formula & space group & system & method & substitution energy [eV] \\
\hline
PtCu3 & I4/mmm & Au substituting for Cu (site 2 of 2), 1 in 24 & DFT-PBEsol & 0.4 \\